DFT results

According to WC, a neutral Ga-on-Al antisite in chalcopyrite GaAlAs2 (space group I-42d) (40-atom cell) has a calculated largest gap near EF of 1.085 eV and a calculated E_gap (HOMO-LUMO) of 1.085 eV. According to GGA-PBEsol, a (110) surface slab of O4 Ti1 V1 (thickness ≈ 14 Å, indexed as {112} in the underlying tetragonal cell) has an electronic DOS in a window of about ±0.2 eV centered on the Fermi energy of 0.277 states/eV per atom, a spin polarization around the Fermi energy of 75.01 % and a largest atomic spin magnetic moment of 1.027 μB.